Compound, Case, Functional, Remark, Length of the newly formed Sn–O bond in the product [Å]
amorphous InGaZnO4 with 6.9 OH per nm², "reaction O-H* + SnMe(NMe2)3 → O-SnMe(NMe2)2* + HNMe2 (first ligand exchange), 1.16 nm² cell", r²SCAN+rVV10, one patch of a glass that a learned potential made, 2.05